First-principles data

Al4 Mg1 O8 Zn1 (R3m, #160), sulfur on the oxygen site (next to 2 Al, 1 Mg and 1 Zn), 1 out of 16 / MS0 (remark: doubtful: it includes the strain energy of another functional's geometry) / substitution energy 5.5 eV
Co1 Rh1 Se4 Ti1 (010) (Cm, #8), 3.5-Å-thick slab / DFT-HSE06 / largest spin moment on one atom 2.437 μB
Mo2 Se3 Te1 (P-6m2, #187), chlorine on the tellurium site, 1 out of 6 / vdW-DF-C09 (remark: doubtful) / net spin moment of the cell 0.194 μB / largest spin moment on one atom 0.040 μB
Hf2WTiO8 (Imm2) / DFT-PBEsol / bulk modulus 229 GPa
neptunium trihydride (NpH<sub>3</sub>) (P-3m1, #164), neutral interstitial nitrogen, supercell of 48 atoms, under hydrogen-rich conditions / PBEsol+D3(BJ)-ATM (remark: doubtful: it includes the strain energy of another functional's geometry) / defect formation energy -3.0 eV
Mo1 Ni8 (100) (I4/mmm, #139), 3.7-Å-thick slab / DFT-HSE06 (remark: doubtful) / work function 4.5 eV
SnSi15 (P3m1), neutral Si vacancy (site 2 of 15), 64-atom cell / DFT-r2SCAN / density of states within about 0.4 eV of the Fermi level 0.087 states/eV per atom
Ag1 F4 La1 (P4/mmm, #123) / DFT-HSE06 / volume 16 Å³/atom
Al3 Co1 Ni3 (100) (Imm2, #44), 4.0-Å-thick slab / PBEsol+DMFT / largest lasting moment of a d shell in the paramagnet 1.127 μB / largest instantaneous moment of a d shell 1.656 μB / mass enhancement of the quasiparticles 2.421
Ti2As, (001) film, about 14 Å thick, with Nb for the outermost Ti / DFT (LDA) / density of states within about 0.2 eV of the Fermi level 0.657 states/eV per atom
SrLaPSe (R3m), neutral Sr interstitial, 28-atom cell / DFT-HSE06 / theoretical widest gap near the Fermi level 1.468 eV / theoretical gap between filled and empty levels 0.000 eV
Mn3 Ta1 V2 (P4/mmm, #123), neutral vanadium vacancy, supercell size: 24 atoms / DFT-PBEsol / density of states within about 0.4 eV of the Fermi level 0.727 states/eV per atom / spin polarisation near the Fermi level -25.75 % / net spin moment of the cell 3.858 μB / largest spin moment on one atom 0.820 μB